DFT results

## Cs2IN3 (P4/mbm)
r2SCAN+rVV10 results
Cs 5p orbital occupancy per atom: 6.0
occupied Cs 5p band centre relative to the VBM: -7.13 eV
N 2p orbital occupancy per atom: 3.3
occupied N 2p band centre relative to the VBM: -3.77 eV
I 5p orbital occupancy per atom: 5.7
occupied I 5p band centre relative to the VBM: -0.70 eV

## LaMn4P12 (Im-3)
DFT-r2SCAN results
E_form: -0.50 eV per atom

## B6Ba8CaN12 (Pm-3m)
DFT-r2SCAN results
me*: 0.58 m_e

## Co4MgO36P12 (P1)
r2SCAN+U results
N_3d(EF) of Co in states/(eV·Co atom): 2.70
N_3p(EF) of P in states/(eV·P atom): 0.013
N_2p(EF) of O in states/(eV·O atom): 0.085

## AsSc5Sn2 (I4/mcm)
DFT-r2SCAN results
electron population outside the atomic regions per formula unit: 0.33

## CsFeO6Os (P312)
r2SCAN+U results
minimum osmium–oxygen bond distance d_min: 1.85 Å
minimum iron–oxygen bond distance d_min: 2.01 Å
minimum cesium–oxygen bond distance d_min: 3.06 Å

## Rb2LiPS4 (Fddd)
r2SCAN+rVV10 results
me*: 2.80 m_e

## BaTeO4 (P21/c)
DFT-r2SCAN results
mean Bader atomic volume of barium: 26.1 Å3
mean Bader atomic volume of tellurium: 9.0 Å3
mean Bader atomic volume of oxygen: 16.6 Å3

## Cu(IO3)2·2H2O (P21/c)
r2SCAN+rVV10 results
stiffness coefficient c44: 37.6 GPa
stiffness coefficient c55: 34.3 GPa
stiffness coefficient c66: 21.8 GPa
stiffness coefficient c15: 11.9 GPa
stiffness coefficient c25: -2.0 GPa
stiffness coefficient c35: 14.3 GPa

## CsLiInBr3 (P21/m)
r2SCAN+rVV10 results
mean Bader atomic volume of cesium: 38.4 Å3
mean Bader atomic volume of lithium: 3.9 Å3
mean Bader atomic volume of indium: 33.7 Å3
mean Bader atomic volume of bromine: 42.5 Å3

## CaF6Pu (Fm-3m)
DFT-r2SCAN results
E_form: -3.94 eV per atom

## Ag4AuSb (Pm)
DFT-r2SCAN results
N_4d(EF) of Ag in states/(eV·Ag atom): 0.043
N_5d(EF) of Au in states/(eV·Au atom): 0.063
N_5s(EF) of Sb in states/(eV·Sb atom): 0.064
N_5p(EF) of Sb in states/(eV·Sb atom): 0.44